Compound	Case	Functional	d_min(O_ads-Zn_surf) [Å]	Shortest H···O hydrogen-bond distance in O-H···O, adsorbate as donor [Å]	Largest O-H bond length change, adsorbed minus free molecule [Å]	Largest C-O bond length change, adsorbed minus free molecule [Å]
iPrOH adsorbed on bare wurtzite ZnO(10-10)	adsorbed as the whole molecule, 0.75 per square nanometre	r2SCAN+rVV10	2.02	1.58	0.054	0.014